| formula | system | functional | remark | result |
|---|---|---|---|---|
| isolated slab with 6 metal-atom layers built from bulk P42/nmc Hf0.5Zr0.5O2 in the (110) orientation | 2 NH3 adsorbed on each side of the slab per 26 Å² cell, Hf and Zr on alternating planes, indexed to a 3.6 × 3.6 × 5.2 Å bulk cell | r²SCAN+rVV10 | not checked against measurements; it may have no barrier to the lower form; sensitive to the arrangement of H; only metastable; the k-mesh can miss a band edge | ionisation energy (mean of both faces) 4.93 eV; average electron affinity (EA) of the top and bottom surfaces 1.04 eV; calculated band gap (counting any surface states) 3.89 eV |
| bare monoclinic HfO2(-111) | Mo atom (bonded to 6 C) of intact adsorbed Mo(CO)6, coverage 0.76 per nm² | r²SCAN ΔSCF on r²SCAN+rVV10 geometries | not checked against measurements; less sure for a transition metal in a compound | core-level Mo 3d5/2 binding-energy shift (relative to Mo bonded to 6 C in gaseous hexacarbonylmolybdenum) -1.70 eV; initial-state part of the Mo 3d5/2 shift (relative to Mo bonded to 6 C in gaseous hexacarbonylmolybdenum) -0.62 eV; final-state (screening) part of the Mo 3d5/2 shift (relative to Mo bonded to 6 C in gaseous hexacarbonylmolybdenum) -1.08 eV |